Computed values

Task: estimate the HSE06 result for an Ac2MgO4(100) slab (I4/mmm) (5.9 Å thick film).
Answer: VBM depth below vacuum 4.11 eV

Task: estimate the AM05 result for Y4Ru6SiGe9 (P1) (far pair) (remark: doubtful: it includes the strain energy of another functional's geometry).
Answer: binding energy E_b of the defect pair (negative for attraction) 0.140 eV

Q: What does r2SCAN give for the neutral Zr vacancy (VZr) (site 2 of 3) in TiZr7N8 (P4/mmm) (32-atom simulation cell, with respect to the elemental phases) (remark: doubtful)?
A: The ΔE_f is 3.14 eV.

Q: What does r2SCAN+rVV10 give for a HgCd2O3(11-20) slab (R-3m) (6.8 Å thick film)?
A: The VBM depth below vacuum is 5.29 eV.